Computed values

formula  symmetry  method  minimum eigenvalue of the hole effective-mass tensor [mₑ]  effective hole mass mh* along the direction of largest mass [mₑ]  energy separation between the VBM and the opposite-spin valence band edge [eV]  separation ΔE between the top valence band and the next lower band at the hole band edge [eV]
GeSe2  Fdd2  r²SCAN+rVV10  5.14  6.28  0.00  0.20